Simulation summary

A 2D slab of TaS2 (parallel-stacked bilayer, S on top of Ta) was studied in PBE+D3(BJ), where its electronic density of states near the Fermi level (within about 0.2 eV) equals 0.733 states/eV per atom and its binding energy per unit area between the two layers equals 0.523 J m⁻².